DFT (PBEsol) gives rhombohedral Ag3 Ni3 O4 (space group R-3m) (remark: doubtful; without LO-TO splitting) a highest Γ-point phonon frequency of 696 cm-1. r2SCAN+rVV10 predicts that orthorhombic Mn1 Ru3 Si4 Y2 (space group C222) has a formation energy per atom of -0.89 eV atom⁻¹. DFT (PBEsol) gives tetragonal Ag1 Au1 Zr2 (space group P4/mmm) a lowest zone-center optical phonon frequency (negative if imaginary) of 85.28 cm-1, a basal-plane resistivity due to electron-phonon scattering at 300 K of 21.10 μΩ·cm, a phonon-limited electrical resistivity ρc at 300 K of 26.32 μΩ·cm, an electron-phonon mass enhancement parameter λ of 0.850 and a mean free path le of conduction electrons at 300 K of 3.238 nm. DFT (PBEsol) predicts that MgMoN2 (space group P63/mmc) (+2% uniaxial strain along [0001], other dimensions held) has a calculated lowest direct bandgap of 1.727 eV.